CH4 adsorbed on amorphous Al2O3 with 7.2 OH per nm² (coverage 0.90 per nm², intact) was studied in ωB97M-V//r2SCAN+rVV10 (remark: not checked against measurements; one small patch, and a learned potential made the glass; the surface is metastable, as it has a lower form), where its adsorption energy (negative if bound) equals -0.23 eV.
HI on α-cristobalite SiO$_{2}$(101) with 4.9 single silanols per nm² (adsorbed without dissociation, 0.61/nm²) was studied in ωB97M-V//r2SCAN+rVV10 (remark: the same calculation in r2SCAN+rVV10 missed its lab check), where its adsorption energy (negative if bound) equals -0.28 eV.